Computed values

YNi2Ge2 [I4/mmm, No. 139]
functional: r2SCAN
density of states within about 0.2 eV of the Fermi level: 0.614 states/eV per atom

NbW2Mo [Pmmm, No. 47], -1.5% biaxial strain in the (001) plane, other dimensions held
functional: PBE
density of states within about 0.2 eV of the Fermi level: 0.427 states/eV per atom
mean Fermi velocity: 7.646 10⁵ m/s
mean in-plane stress, positive in tension: -9.688 GPa

TiTaW2Mo4 [R-3m, No. 166]
functional: PBE
density of states within about 0.2 eV of the Fermi level: 0.611 states/eV per atom

TiB [Pnma], +1.6% biaxial strain in the (001) plane, other dimensions held
functional: optB88-vdW
density of states within about 0.2 eV of the Fermi level: 0.515 states/eV per atom